Calculations on the reaction Rh(C2H4)2(acac)* + O* → Rh(C2H4)2* + CH3C(O)2CHC(CH3)O* on Rh(211) (acac: acetylacetonate) with RPBE//rev-vdW-DF2 (remark: this method puts whole depositions too far uphill; a pose with a barely broken bond is lower) yield a reaction energy (each species adsorbed separately) of -0.01 eV.
With rev-vdW-DF2, we obtain for the loss of one H atom from adsorbed CCH2CH2CH(O)CHC to the Ru(0001) surface, leaving CCH2CHCH(O)CHC* and H* (remark: not checked against measurements) a reaction energy (each species adsorbed separately) of 0.39 eV.
Calculations on the reaction TiF2* → TiF* + F* on Si/Ti-terminated Ti5Si3(0001) with RPBE//rev-vdW-DF2 (remark: this method puts whole depositions too far uphill; its magnetic state may differ from rev-vdW-DF2's; the program warned about an electronic state) yield a reaction energy (each species adsorbed separately) of -0.18 eV.
Calculations on the reaction IrCl(CO)3* + Al* → Ir(CO)3* + AlCl* on Ir(111) with optB88-vdW//rev-vdW-DF2 (remark: this method puts whole depositions too far uphill) yield a reaction energy (each species adsorbed separately) of -1.24 eV.
Calculations on cyclo[CH2CH2CHCHCH]* → CpH* + H* on Mo(321) with rev-vdW-DF2 (remark: not checked against measurements) yield a reaction energy (each species adsorbed separately) of -0.47 eV.
With HSE06-D3(BJ)//r2SCAN+rVV10 with a ωB97M-V cluster correction, we obtain for the reaction CH3* + H* → CH4(g) (recombinative desorption) at the two atoms of the upper terrace's last dimer (Ge-CH3 and Ge-H) on otherwise H-terminated Si(001)-(2×1) with rebonded SB steps (4.73 nm² surface cell) (remark: not checked against measurements) a reaction energy (to the separated products) of 1.23 eV, a reaction energy (to the adsorbed products, before desorption) of 1.03 eV and a desorption energy of the gaseous product of 0.20 eV.
With r2SCAN+rVV10//rev-vdW-DF2, we obtain for the loss of one H atom from adsorbed NH2 to the W(110) surface, leaving NH* and H* (remark: not checked against measurements) a reaction energy (each species adsorbed separately) of -1.17 eV.
Calculations on the dissociation of CuO(hfac)* into CuO* and hfac* on Cu(111) (hfac: hexafluoroacetylacetonate) with optB88-vdW//rev-vdW-DF2 (remark: this method puts whole depositions too far uphill) yield a reaction energy (each species adsorbed separately) of 0.91 eV.
Calculations on the etch step (*Si)(*SiH)SiCl2 → the surface without it + SiCl2(g) (SiCl2 leaving; once the site has reacted with 1 HCl) on slab of Si(110) whose top-layer atoms are each capped with one H (1.25 nm² surface cell) with r2SCAN+rVV10 (remark: this method missed its lab check on desorption) yield a reaction energy (to the separated products) of 1.46 eV and a desorption energy of the gaseous product of 0.43 eV.
With ωB97M-V//r2SCAN+rVV10, we obtain for the reaction O-H* + RuO4 → O-RuO3(OH)* on dried amorphous SiO2, with strained, exposed Si and 1.4 free OH per nm² (1.45 nm² cell) (remark: not checked against measurements; its electronic state is in doubt; one patch of a glass that a learned potential made; the slab has a lower form) a reaction energy (from the separated reactants to the adsorbed products) of 0.54 eV.
With rev-vdW-DF2, we obtain for the reaction Co(EtCp)* → Co* + (EtCp)* on Co(0001) (remark: this method puts whole depositions too far uphill) a reaction energy (each species adsorbed separately) of 0.21 eV.
With optB88-vdW//r2SCAN+rVV10, we obtain for the reaction O-H* + HfCp(OMe)3 → O-Hf(OMe)3* + CpH (HfCp(OMe)3 = (cyclopentadienyl)trimethoxohafnium) at a full inhibitor layer of bis(dimethylamino)dimethylsilane (bound by SiMe2(NMe2)2 + H* → SiC4H12N* + C2H7N; 1.7 per nm²), less one molecule per cell, on amorphous HfO2 with 6.7 OH per nm² (1.19 nm² cell) (remark: not checked against measurements; one patch of a glass that a learned potential made) a reaction energy (from the separated reactants to the adsorbed products) of -1.59 eV and a reaction energy (from the separated reactants to the separated products) of -0.84 eV.
With RPBE//rev-vdW-DF2, we obtain for the fragmentation of surface-bound Co(CO)3(NO) into surface-bound Co(CO)2(NO) and CO on silicon-terminated CoSi2(111) with 16.1 predeposited silicon atoms per square nanometer (surface cell area 1.12 nm²) (remark: this method puts whole depositions too far uphill) a reaction energy (each species adsorbed separately) of 0.37 eV.
Calculations on the reaction TiI4* + SiCl3* → TiI3* + SiCl3I* on Si-terminated TiSi(210) (axes b < c < a) with RPBE//rev-vdW-DF2 (remark: this method puts whole depositions too far uphill) yield a reaction energy (each species adsorbed separately) of 0.74 eV.
With optB88-vdW//rev-vdW-DF2, we obtain for the MoI* + H* → Mo* + HI* step on the Si-terminated (112) facet of tetragonal MoSi2 (remark: this method puts whole depositions too far uphill) a reaction energy (each species adsorbed separately) of 2.55 eV.
Calculations on the reaction Al(N(CH3)2)(Cp)* → Al(Cp)* + N(CH3)2* on Al-terminated γ-TiAl(110) with optB88-vdW//rev-vdW-DF2 (remark: this method puts whole depositions too far uphill) yield a reaction energy (each species adsorbed separately) of 0.32 eV.
With optB88-vdW//rev-vdW-DF2, we obtain for the reaction Ti(CH3CH(CH3)O)4* → Ti(CH3CH(CH3)O)3* + CH3CH(CH3)O* on N/Ti-terminated TiN(100) (remark: this method puts whole depositions too far uphill) a reaction energy (each species adsorbed separately) of 1.37 eV.
Calculations on the reaction Si-CH3 + HF → Si-F + CH4 of one molecule with one Si-CH3 bond in organosilicate glass (SiCOH) with one methyl group to three Si (modelled as Si30C10O55H30) (at one 1.83 Å bond picked as typical, with the attacked Si bonded to 3 O and 1 C, and the leaving C to 3 H and 1 Si at angles of 110°, 110° and 112° to the bond) with r2SCAN on r2SCAN+rVV10 geometries (remark: the same calculation in r2SCAN+rVV10 missed its lab check on reaction energies; the glass is a bond-switching model) yield a reaction energy (from the free gas and the empty glass, with the by-product removed to the gas, negative if favourable) of -1.62 eV.